Computed values

| Crystal | Space group | Method | Mean atoms-in-molecules (AIM) basin volume for Ca [Å³] | Mean atoms-in-molecules (AIM) basin volume for Pt [Å³] | Mean atoms-in-molecules (AIM) basin volume for Ga [Å³] |
|---|---|---|---|---|---|
| Ca2PtGa2 | #12 | r²SCAN | 14.9 | 30.3 | 26.5 |